## diamond cubic Si (space group Fd-3m), Pt on Si's site next to Te on Si's site, charge +1, spin 1/2, about Cs symmetry, nucleus: Pt with 3 Si at 2.32 to 2.33 Å and 1 Te at 2.59 Å, part of the defect and with the most spin
HSE06 hybrid DFT results
remark: transition-metal guests' couplings missed their lab check; much of the isotropic part may be the PAW potential's error; the orbital term is left out, and may be large
isotropic hfcc for ¹⁹⁵Pt: -271 MHz

## wurtzite gallium(III) nitride (space group P63mc), cadmium-scandium pair (Cd_Ga–Sc_Ga), charge 0, spin 1/2, about Cs symmetry, nucleus: Cd with 4 N at 2.14 to 2.28 Å, part of the defect, 2.28 Å from the atom with the most spin
HSE06 hybrid DFT results
remark: the isotropic part lacks core polarization
principal component of the ¹¹¹Cd A tensor smallest in absolute value: 339 MHz
¹¹¹Cd principal hyperfine coupling of intermediate magnitude: 483 MHz
cadmium-111 principal hyperfine constant largest in magnitude: 483 MHz